DFT results

We ran PBEsol on VTaNb₂N₄ [R3̄m] and found that its E_form is -1.15 eV/atom. We ran PBE+D3(BJ) on WSSe [R3m] and found that its E_form is -0.76 eV/atom. When InGaPAs [Pmm2] is calculated with PET-OMat-S (machine-learned potential), the E_form is -0.28 eV/atom. When GaAlNAs [I-4m2] is calculated with PBE, the E_form is -0.33 eV/atom. When alpha-germanium(II) selenide [Pnma] is calculated with PBE (remark: doubtful: it includes the strain energy of another functional's geometry), the E_form is -0.23 eV/atom. In experiments on GeSe (Pnma), the formation enthalpy is -50.3 kJ/mol (298.15 K, fluorine combustion calorimetry). When Pd₂CoNiO₄ [P2/m] is calculated with optB88-vdW (remark: doubtful: it includes the strain energy of another functional's geometry), the E_form is -1.01 eV/atom. When Ba₃RhNbO₇ [I4mm] is calculated with MACE-MPA-0 (machine-learned potential), the E_form is -2.48 eV/atom. When Co3Ni [P-6m2] is calculated with WC (remark: doubtful: it includes the strain energy of another functional's geometry), the E_form is 0.00 eV/atom. When hexagonal barium vanadium trisulfide is calculated with MACE-MPA-0 (machine-learned potential), the E_form is -1.36 eV/atom. When AuCrSe2 [P-3m1] is calculated with PBE, the E_form is -0.16 eV/atom. When MnNiS₂ [Fd3̄m] is calculated with PET-OMat-S (machine-learned potential), the E_form is -0.38 eV/atom. When ordered In₀.₅Ga₀.₅P [P3m1] is calculated with PBEsol, the E_form is -0.27 eV/atom. We ran PBEsol on BaPbSn₂O₆ [Cm] (remark: doubtful: it relaxed to a cell whose proportions differ from the given one's by over 8%) and found that its E_form is -1.87 eV/atom. When magnesium silicon nitride (MgSiN₂) [R3m] is calculated with PW91, the E_form is -0.98 eV/atom. We ran PBE on MnNi₂Zn [Pmmm] and found that its E_form is -0.15 eV/atom. When In₃Ga₂AlAs₆ [C2] is calculated with PET-OMat-S (machine-learned potential), the E_form is -0.29 eV/atom. We ran MACE-MPA-0+D3(BJ) (machine-learned potential) on ordered Ga₀.₅Al₁.₅O₃ [R3] and found that its E_form is -2.96 eV/atom. We ran PET-OMat-S (machine-learned potential) on AlVS₄ [I4̄] and found that its E_form is -0.75 eV/atom. When RuCoNi2Si8 [P2/m] is calculated with r²SCAN, the E_form is -0.38 eV/atom. We ran PBE on Nd₃Mn₉Si₂Sb₃ [P6̄2m] and found that its E_form is -0.08 eV/atom. When Ge2SeCTe5 [P3m1] is calculated with r2SCAN+rVV10, the E_form is 0.52 eV/atom. We ran LDA on A15 V3Ga [Pm-3n] (remark: doubtful: it includes the strain energy of another functional's geometry) and found that its E_form is -0.17 eV/atom. When YMoSi [P4/nmm] is calculated with PBEsol, the E_form is -0.58 eV/atom. We ran optB88-vdW on CaSnTi₂O₆ [Pmm2] (remark: doubtful: it includes the strain energy of another functional's geometry) and found that its E_form is -3.04 eV/atom. We ran MACE-MPA-0 (machine-learned potential) on hafnium(IV) selenide (HfSe₂) [Fm3̄m] and found that its E_form is -0.97 eV/atom. When GaB₂Sb₂P [Amm2] is calculated with SevenNet-0 (machine-learned potential) (remark: doubtful: it includes the strain energy of another functional's geometry), the E_form is 0.58 eV/atom. We ran r²SCAN on ordered Sn₀.₂₅Si₀.₇₅O₂ [Immm] and found that its E_form is -2.53 eV/atom. When IrPb [P6/mmm] is calculated with LDA (remark: doubtful: it includes the strain energy of another functional's geometry), the E_form is 0.32 eV/atom. We ran PW91 on Mg2SSe [F-43m] and found that its E_form is -1.37 eV/atom. When LiCaGaAs₂ [P3m1] is calculated with SevenNet-l3i5+D3(BJ) (machine-learned potential), the E_form is -0.80 eV/atom. We ran PBE on bromellite (beryllium monoxide) and found that its E_form is -2.74 eV/atom. Measurements on BeO (P63mc) find a formation enthalpy of -609.4 kJ/mol (bromellite, 298.15 K). We ran PBE on SbNbF₈ [Cmmm] (remark: doubtful: it includes the strain energy of another functional's geometry) and found that its E_form is -2.67 eV/atom.